Formula	Space group	Case	Method	Remark	Result
In12P6As3BiSb2	P1	-	revPBE	doubtful: it includes the strain energy of another functional's geometry	mixing energy relative to In4P2AsSb and In4P2AsBi in the Cm structure 0.302 meV per atom
Al2GaSrSi	P-3m1	point defect Sn_Ga, 1 out of 8	DFT (r2SCAN)	-	cell parameter a 4.190 angstrom; lattice parameter c 15.44 angstrom; ⟨d_NN⟩ (dopant site, 4-fold coordination) 2.734 angstrom; relative variation of the volume per atom 1.060 %